Simulation summary

Calculations on RbTlWCl6 [P-31c] with r²SCAN+U+rVV10 yield a field gradient Vzz (Rb) of 2.72 ×10²¹ V/m², a field gradient's asymmetry (Rb) of 0.00, a quadrupole coupling size (Rb) of 8.79 MHz, a highest NQR line (Rb) of 4.40 MHz, a field gradient Vzz (Tl) of 6.85 ×10²¹ V/m² and a field gradient's asymmetry (Tl) of 0.00.